At the RPBE at r2SCAN's lattice level, silicon incorporated on the aluminum sublattice neighboring silicon incorporated on the aluminum sublattice in aluminium arsenide (charge 0, Cs symmetry) (remark: the defect has a further local mode, which wasn't calculated) shows a mean Si–As distance (4 As neighbours) at the defect Si with the shorter distance to its nearest As, 64-site cell, 1 k-point of 2.399 Å and an average distance of 3 As neighbors from the defect's Si having the longer nearest-As distance, 64-site supercell with one k-point of 2.410 Å.